According to RPBE//rev-vdW-DF2, the reaction SiH2I2* → SiH2I* + I* on Si-terminated PtSi(011) (axes b < a < c) precovered with 3.8 CH2CHCH2 per nm² (1.58 nm² cell) (remark: the barrier may be too high, as the path starts above the reactants' lowest state) has a reverse activation barrier from the separately adsorbed products of 1.88 eV and an energy of the transition state relative to the gas-phase reactant of 1.72 eV.
At the optB88-vdW//rev-vdW-DF2 level, the reaction BH₃* + F* → BH₂* + HF* on Mo(110) precovered with 10.7 F per nm² (1.12 nm² cell) (remark: the same calculation in rev-vdW-DF2 missed its lab check on clean surfaces' barriers; the layer rearranges into a higher form than its reference, and a lower one may exist; an adsorbed state may be short-lived; the layer has a lower arrangement that the search missed) shows a reverse activation barrier from the separately adsorbed products of 0.89 eV.
According to r2SCAN+rVV10//rev-vdW-DF2, the reaction SiH4* → SiH3* + H* on Si-terminated tetragonal MoSi2(112) precovered with 14.5 F per nm² (1.24 nm² cell) (remark: the same calculation in rev-vdW-DF2 missed its lab check on clean surfaces' barriers; the surface itself rearranges; the layer rearranges into a higher form than its reference, and a lower one may exist; an adsorbed state may be short-lived; the layer has a lower arrangement that the search missed; the barrier may be too high, as the path starts above the reactants' lowest state; the saddle has no imaginary mode on a rigid slab; may include a further rebuilding of the surface) has a reverse activation barrier from the separately adsorbed products of 1.07 eV.
At the optB88-vdW//rev-vdW-DF2 level, the CuAl₂(001) surface reaction C₂H₅* → C₂H₄* + H* (θ phase, Al-terminated slab, 10.9 at./nm² of preadsorbed O) (1.46 nm² cell) (remark: the same calculation in rev-vdW-DF2 missed its lab check on clean surfaces' barriers; the surface itself rearranges; the layer rearranges into a higher form than its reference, and a lower one may exist; the layer has a lower arrangement that the search missed; may include a further rebuilding of the surface) shows a reverse activation barrier from the separately adsorbed products of 0.51 eV.
At the optB88-vdW//rev-vdW-DF2 level, the reaction HBr* → Br* + H* on Si-terminated C54-TiSi2(111) precovered with 8.8 Br per nm² (1.36 nm² cell) (remark: the same calculation in rev-vdW-DF2 missed its lab check on clean surfaces' barriers; the surface itself rearranges; the layer has a lower arrangement that the search missed; the layer rearranges into a higher form than its reference, and a lower one may exist; the search may have missed a lower arrangement of the layer; may include a further rebuilding of the surface; the layer is metastable) shows a reverse activation barrier from the separately adsorbed products of 2.03 eV.
According to rev-vdW-DF2, the elementary step CH₃CH₂OH* → CH₃CHOH* + H* on CO-covered Rh(111) with 9.9 preadsorbed CO per nm² (1.01 nm² cell) (remark: this method missed its lab check on clean surfaces' barriers; includes a transfer of charge that depends on the cell, and is probably overstated; the barrier may be too high, as the path starts above the reactants' lowest state; the barrier may be too low, as DFT didn't follow the whole path) has a reverse activation barrier from the separately adsorbed products of 0.58 eV.
According to r2SCAN+rVV10//rev-vdW-DF2, decomposition of adsorbed RuCl₂(CO)₂ to adsorbed RuCl₂(CO) and adsorbed CO on Ru(0001) with 9.8 preadsorbed O atoms per nm² (1.02 nm² cell) (remark: the same calculation in rev-vdW-DF2 missed its lab check on clean surfaces' barriers; the layer rearranges into a higher form than its reference, and a lower one may exist; the barrier may be too high, as the path starts above the reactants' lowest state) has a reverse activation barrier from the separately adsorbed products of 1.43 eV.
At the RPBE//rev-vdW-DF2 level, the reaction Ni(PF3)4* → Ni(PF3)3* + PF3* on Al/Ni-terminated NiAl(110) precovered with 4.9 Al(CH3) per nm² (1.64 nm² cell) (remark: only an estimate, as no saddle converged) shows a reverse activation barrier from the separately adsorbed products of 0.82 eV.
At the r2SCAN+rVV10//rev-vdW-DF2 level, the reaction Sc(CH3NC(CH3)NCH2)* → Sc* + CH3NC(CH3)NCH2* on Al/Sc-terminated Al3Sc(111) precovered with 12.1 N per nm² (1.16 nm² cell) (remark: the same calculation in rev-vdW-DF2 missed its lab check on clean surfaces' barriers; the surface itself rearranges; the layer rearranges into a higher form than its reference, and a lower one may exist; the layer has a lower arrangement that the search missed; counts from the reactant's rearranged layer; the top may be too high, as its layer is in a higher form than the reactant's; may include a further rebuilding of the surface; only an estimate, as no saddle converged) shows a reverse activation barrier from the separately adsorbed products of 2.09 eV.
At the RPBE//rev-vdW-DF2 level, the reaction SiH2I2* → SiHI2* + H* on Si-terminated CoSi2(111) precovered with 16.1 Si per nm² (1.12 nm² cell) shows a reverse activation barrier from the separately adsorbed products of 1.34 eV and an energy of the transition state relative to the gas-phase reactant of 0.83 eV.
At the rev-vdW-DF2 level, the reaction HCl* → Cl* + H* on Ni/Si-terminated NiSi(111) precovered with 3.5 Cl per nm² (1.16 nm² cell) (remark: this method missed its lab check on clean surfaces' barriers; the layer rearranges into a higher form than its reference, and a lower one may exist) shows a reverse activation barrier from the separately adsorbed products of 1.19 eV.